First-principles data

Crystal	Space group	Case	Functional	Remark	Result
Ni3HgAl2	P4/mmm	-	v2-sregTM	-	density of states within about 0.4 eV of the Fermi level 0.480 states/eV per atom
GePoTe	P21/m	-	r2SCAN+rVV10	-	density of states within about 0.4 eV of the Fermi level 0.402 states/eV per atom
PdAu	P-3m1	3/3 superlattice	DFT-r2SCAN	-	density of states within about 0.4 eV of the Fermi level 0.740 states/eV per atom
ZrScAl	P3m1	2 + 2 superlattice	rVV10	-	density of states within about 0.4 eV of the Fermi level 1.107 states/eV per atom
In2Ag3Au3Sb2	P21/m	2/2 superlattice	DFT-PBEsol	doubtful: it relaxed to a cell whose proportions differ from the given one's by over 8%	density of states within about 0.4 eV of the Fermi level 0.339 states/eV per atom
ordered Ba0.5Sr0.5Ni3	R-3m	2/2 superlattice	DFT-r2SCAN	-	density of states within about 0.4 eV of the Fermi level 1.081 states/eV per atom; spin polarisation near the Fermi level -35.73 %; largest spin moment on one atom 0.384 μB
Fe2CoAl2Ga2	Cmm2	2/2 superlattice	DFT-PBEsol	doubtful: the average over energy may be far from the value at the Fermi level itself, and can even change the other way	density of states within about 0.4 eV of the Fermi level 0.725 states/eV per atom
Y6PdPtZn4	Pmmm	1/1 superlattice	DFT-r2SCAN	-	density of states within about 0.4 eV of the Fermi level 0.612 states/eV per atom